First-principles data

crystal	space group	theory	formation energy per atom [eV per atom]
Al6C3N2	R-3m	r²SCAN	-0.68
CaFeRuO<sub>4</sub>	P2<sub>1</sub>/c	r2SCAN+U	-1.96
HgMoS<sub>2</sub>	R3m	r2SCAN+rVV10	-0.72
CrRhPt<sub>2</sub>	P4/mmm	r²SCAN	-0.29
Ni<sub>2</sub>NbSi	P6<sub>3</sub>/mmc	r²SCAN	-0.54
PO<sub>2</sub>	Cm	r2SCAN+rVV10	-1.98
CdZnSnBiSbTe	P3m1	r2SCAN+rVV10	-0.15
W<sub>3</sub>Se<sub>2</sub>S<sub>12</sub>	P1	r2SCAN+D4	-0.44